Simulation summary

Na2C2O4N8·3H2O (C2) by DFT-r2SCAN → mean Bader basin volume (Na) 8.4 Å³, mean Bader basin volume (C) 5.7 Å³, mean Bader basin volume (O) 17.2 Å³, mean Bader basin volume (N) 11.9 Å³, mean Bader basin volume (H) 2.0 Å³
hexagonal K3RaI4 (#194) by r2SCAN+rVV10 → mean Bader basin volume (K) 22.6 Å³, mean Bader basin volume (Ra) 44.5 Å³, mean Bader basin volume (I) 59.6 Å³
Sc2Mg3Pd4 (P-3m1) by DFT-r2SCAN → mean Bader basin volume (Sc) 11.0 Å³, mean Bader basin volume (Mg) 6.5 Å³, mean Bader basin volume (Pd) 28.6 Å³
trigonal LiPt2CdGa2 (#164) by DFT-r2SCAN → mean Bader basin volume (Li) 3.3 Å³, mean Bader basin volume (Pt) 23.6 Å³, mean Bader basin volume (Cd) 16.5 Å³, mean Bader basin volume (Ga) 13.7 Å³
monoclinic SnSe5 (#12) by r2SCAN+rVV10 → mean Bader basin volume (Sn) 16.6 Å³, mean Bader basin volume (Se) 27.1 Å³
monoclinic RbCu2BrCl2 (#11) by r2SCAN+rVV10 → mean Bader basin volume (Rb) 27.4 Å³, mean Bader basin volume (Cu) 13.2 Å³, mean Bader basin volume (Br) 32.0 Å³, mean Bader basin volume (Cl) 29.4 Å³
monoclinic C15H13ClN2O2 (#9) by r2SCAN+rVV10 → mean Bader basin volume (C) 9.7 Å³, mean Bader basin volume (H) 6.1 Å³, mean Bader basin volume (O) 17.2 Å³, mean Bader basin volume (N) 13.8 Å³, mean Bader basin volume (Cl) 29.3 Å³
rhombohedral Ba2Pt6BP (#166) by DFT-r2SCAN → mean Bader basin volume (Ba) 22.8 Å³, mean Bader basin volume (Pt) 20.5 Å³, mean Bader basin volume (B) 7.5 Å³, mean Bader basin volume (P) 14.5 Å³
tetragonal Pd9PtCu2 (#123) by DFT-r2SCAN → mean Bader basin volume (Pd) 14.9 Å³, mean Bader basin volume (Pt) 16.8 Å³, mean Bader basin volume (Cu) 11.2 Å³
hexagonal BaSn3O4 (#190) by DFT-r2SCAN → mean Bader basin volume (Ba) 24.1 Å³, mean Bader basin volume (Sn) 24.8 Å³, mean Bader basin volume (O) 14.4 Å³
Ca2YCu2 (P4/mbm) by DFT-r2SCAN → mean Bader basin volume (Ca) 15.9 Å³, mean Bader basin volume (Y) 29.9 Å³, mean Bader basin volume (Cu) 31.8 Å³
hexagonal Zr4SnC2S (#187) by DFT-r2SCAN → mean Bader basin volume (Zr) 13.5 Å³, mean Bader basin volume (Sn) 29.3 Å³, mean Bader basin volume (C) 15.1 Å³, mean Bader basin volume (S) 21.1 Å³